Calculated properties

Within SCAN, BaAg₂GeSSe₃ (Cm) is found to have an onset energy of strong light absorption (abs. coeff. 10/μm) of 2.237 eV, an optical reflectance for 589 nm light of 28.21 %, a real refractive index (589 nm) of 3.234, a 589 nm extinction coefficient of 0.302, a real refractive index (193 nm) of 2.030 and a 193 nm extinction coefficient of 1.754.